compound	symmetry	system	method	remark	result
β-InSe	#194	cobalt incorporated on the selenium sublattice, 6.25% Co-doped	MGGAC	doubtful	net spin moment of the cell 1 μB; largest spin moment on one atom 1.757 μB
ClCsHORb	#8	neutral hydrogen monovacancy, 30 atoms/cell	DFT-r2SCAN	-	net spin moment of the cell 1 μB; largest spin moment on one atom 0.939 μB
β-B₄MnO₇	-	tin incorporated on the boron sublattice (site 1 of 2), sublattice concentration 1/16	DFT-PBEsol	-	net spin moment of the cell 19 μB; largest spin moment on one atom 4.476 μB
BaNb₂O₆	#12	neutral niobium monovacancy, 27 atoms/cell	r²SCAN+D3(BJ)	-	net spin moment of the cell 3 μB; largest spin moment on one atom 0.668 μB
2H-AlCuO₂	-	selenium incorporated on the aluminum sublattice, sublattice concentration 1/8	DFT-PBEsol	doubtful	net spin moment of the cell 0.250 μB; largest spin moment on one atom 0.089 μB
AcITl	-	neutral thallium on the iodine site in a sheet, 24 atoms/cell	BEEF-vdW	-	net spin moment of the cell 2 μB
Ge₃N₄	#141	iron incorporated on the germanium sublattice (4-fold site), sublattice concentration 1/12	mBJ	-	net spin moment of the cell 4 μB; largest spin moment on one atom 3.531 μB
As₂B₄PSb	#160	neutral arsenic monovacancy (site 1 of 2), 32 atoms/cell	r²SCAN+D4	-	net spin moment of the cell 1 μB
FeGa₃	#136	copper incorporated on the gallium sublattice (3-fold site), sublattice concentration 1/24	DFT-PBEsol	doubtful: the moment doesn't fit the electron count, so bands are partly filled on this k-mesh	net spin moment of the cell 1.808 μB; largest spin moment on one atom 0.913 μB
SZn	#156	hafnium incorporated on the zinc sublattice (site 2 of 8), sublattice concentration 1/24	DFT-r2SCAN	doubtful: the moment doesn't fit the electron count, so bands are partly filled on this k-mesh	net spin moment of the cell 1.875 μB; largest spin moment on one atom 0.799 μB
CrZnSF5	P1	Ga substituting for Zn (4-fold site), 1 in 4	r²SCAN+rVV10	doubtful: the cell isn't fully relaxed	net spin moment of the cell 11 μB; largest spin moment on one atom 2.540 μB
O₆RhSr₃Y	#167	gadolinium incorporated on the yttrium sublattice, sublattice concentration 1/4	optB86b-vdW+U	-	net spin moment of the cell 7 μB; largest spin moment on one atom 6.844 μB
YScO2	R-3m	Bi substituting for Sc, 1 in 7	DFT-HSE06	doubtful: the moment doesn't fit the electron count, so bands are partly filled on this k-mesh	net spin moment of the cell 1 μB; largest spin moment on one atom 0.083 μB
Ba2ZrSnO6	P4/mmm	neutral Ba vacancy, 30-atom cell	r²SCAN+D3(BJ)-ATM	-	net spin moment of the cell 2 μB; largest spin moment on one atom 0.157 μB
AsBiK₂Mg₂	#99	copper incorporated on the magnesium sublattice, sublattice concentration 1/8	WC	doubtful	net spin moment of the cell 0.002 μB; largest spin moment on one atom 0.000 μB
S₈SnTi₂Zr	#156	chlorine incorporated on the sulfur sublattice (site 2 of 8), sublattice concentration 1/24	r²SCAN+D3(BJ)	doubtful: the moment doesn't fit the electron count, so bands are partly filled on this k-mesh	net spin moment of the cell 0.616 μB; largest spin moment on one atom 0.076 μB
Cd₂MgS₂Se	#44	bismuth incorporated on the selenium sublattice, sublattice concentration 1/5	TM	-	net spin moment of the cell 1 μB; largest spin moment on one atom 0.295 μB
MoSe₂Te₄W₂	#187	niobium incorporated on the molybdenum sublattice, sublattice concentration 1/4	DFT (LDA)	doubtful	net spin moment of the cell 0.481 μB; largest spin moment on one atom 0.070 μB
AgF₄K	#140	cadmium incorporated on the silver sublattice, sublattice concentration 1/4	DFT-PBEsol	-	net spin moment of the cell 1 μB; largest spin moment on one atom 0.233 μB
ScVF6	Fm-3m	neutral Sc-on-V antisite, 32-atom cell	r²SCAN+rVV10	-	net spin moment of the cell 6 μB; largest spin moment on one atom 1.637 μB
LiTlCl4	C2/m	neutral Cl vacancy (next to 2 Li and 1 Tl), 36-atom cell	r²SCAN+D4	doubtful	net spin moment of the cell 0.500 μB; largest spin moment on one atom 0.136 μB
In₂O₆VZn	#1	selenium incorporated on the oxygen sublattice (site 3 of 6), sublattice concentration 1/18	DFT-r2SCAN	-	net spin moment of the cell 3 μB; largest spin moment on one atom 0.821 μB
AsK₂Pb₂Sb	#156	neutral antimony monovacancy, 24 atoms/cell	DD-RSH-CAM	doubtful	net spin moment of the cell 0.500 μB; largest spin moment on one atom 0.038 μB
orthorhombic GeN₂Zn	#33	vanadium incorporated on the germanium sublattice, sublattice concentration 1/8	LDA+U	-	net spin moment of the cell 1 μB; largest spin moment on one atom 1.000 μB
Al₂BaO₈Ti₂	#147	silicon incorporated on the aluminum sublattice, sublattice concentration 1/4	r²SCAN+rVV10	-	net spin moment of the cell 1 μB; largest spin moment on one atom 0.571 μB
CsHgNaTe₂	#12	arsenic incorporated on the tellurium sublattice, sublattice concentration 1/12	BLYP	-	net spin moment of the cell 1 μB; largest spin moment on one atom 0.333 μB
chalcopyrite AlCuS₂	-	tin incorporated on the copper sublattice, sublattice concentration 1/10	DFT-PBEsol	doubtful: the moment doesn't fit the electron count, so bands are partly filled on this k-mesh	net spin moment of the cell 0.607 μB; largest spin moment on one atom 0.077 μB
two-layer pseudowollastonite (CaO₃Si)	#15	antimony incorporated on the calcium sublattice (site 2 of 2), sublattice concentration 1/6	r²SCAN+D3(BJ)-ATM	-	net spin moment of the cell 1 μB; largest spin moment on one atom 0.165 μB
CuAu-ordered CuInS2	P-4m2	Ti substituting for In, 1 in 8	DFT-PBEsol	-	net spin moment of the cell 0.926 μB; largest spin moment on one atom 0.615 μB
BeHg2Te3	P3m1	neutral Hg vacancy (site 1 of 4), 36-atom cell	PBEsol+D3(BJ)	doubtful	net spin moment of the cell 0.000 μB
Ag₂CdGeS₄	#31	molybdenum incorporated on the silver sublattice, sublattice concentration 1/8	DFT-r2SCAN	-	net spin moment of the cell 1 μB; largest spin moment on one atom 0.566 μB
Al₇As₃P₄	#8	neutral aluminum monovacancy (site 1 of 7), 42 atoms/cell	vdW-DF2	doubtful: the moment doesn't fit the electron count, so bands are partly filled on this k-mesh	net spin moment of the cell 2.898 μB; largest spin moment on one atom 0.262 μB